Computed values

At the r2SCAN+D4 level, arsenic(III) oxide (space group P21212, #18) shows a total magnetic moment per atom of 0.00 μB/atom. According to DFT-r2SCAN, Li3Ag2F10 (space group Cmm2, #35) has a total magnetic moment per atom of 0.00 μB/atom. According to DFT-PBE, Li5SiN3 (space group C2, #5) has a total magnetic moment per atom of 0.00 μB/atom. At the r2SCANh level, CsNaCdTe2 (space group Cccm, #66) shows a total magnetic moment per atom of 0.00 μB/atom. At the DFT-PBE level, CsGeIO6 (space group P312, #149) shows a total magnetic moment per atom of 0.00 μB/atom. At the r2SCAN+U level, K3TiCl3F3 (space group Cmm2, #35) shows a total magnetic moment per atom of 0.00 μB/atom. According to DFT-r2SCAN, Ta5B3N (space group Cmcm, #63) has a total magnetic moment per atom of 0.00 μB/atom. According to DFT-r2SCAN, CrZnAsSe (space group P3m1) has a total magnetic moment per atom of 0.76 μB/atom. At the r2SCAN+rVV10 level, LiGe3SbTe5 (space group R3m) shows a total magnetic moment per atom of 0.00 μB/atom. According to optB86b-vdW, Hg8IBr (space group R3m, #160) has a total magnetic moment per atom of 0.00 μB/atom. At the r2SCAN+U level, uranyl bromide (space group Pnma, #62) shows a total magnetic moment per atom of 0.00 μB/atom. According to r2SCAN+rVV10, Al2O2ClF (space group P-1, #2) has a total magnetic moment per atom of 0.00 μB/atom. At the DFT-r2SCAN level, TlCdVO4 (space group P63, #173) shows a total magnetic moment per atom of 0.00 μB/atom. At the DFT-r2SCAN level, Yb3SnN (space group Pm-3m, #221) shows a total magnetic moment per atom of 0.00 μB/atom. According to r2SCAN+rVV10, Y4AsP2 (space group R-3m, #166) has a total magnetic moment per atom of 0.00 μB/atom. According to DFT-PBE, Rb2HfS3 (space group Cmc21, #36) has a total magnetic moment per atom of 0.00 μB/atom. According to DFT-r2SCAN, CaCuP (space group P63/mmc, #194) has a total magnetic moment per atom of 0.00 μB/atom. According to DFT-PBE, ThUCoRu5 (space group P4/mmm, #123) has a total magnetic moment per atom of 0.00 μB/atom. According to r2SCAN+U, Cs4V3F10 (space group C2/m, #12) has a total magnetic moment per atom of 0.00 μB/atom. According to r2SCAN+rVV10, Eu3Bi2S6 (space group C2/m, #12) (remark: the magnetic order is undecided) has a total magnetic moment per atom of 0.00 μB/atom. According to r2SCAN+rVV10, Cs2K2AuBi (space group Pmn21, #31) has a total magnetic moment per atom of 0.00 μB/atom. At the DFT-r2SCAN level, Ti3TaC4 (space group C2/m, #12) shows a total magnetic moment per atom of 0.00 μB/atom. According to DFT-PBE, Tl2TiO3 (space group P21/m, #11) has a total magnetic moment per atom of 0.00 μB/atom. At the DFT-PBE level, demartinite (potassium fluorosilicate) shows a total magnetic moment per atom of 0.00 μB/atom.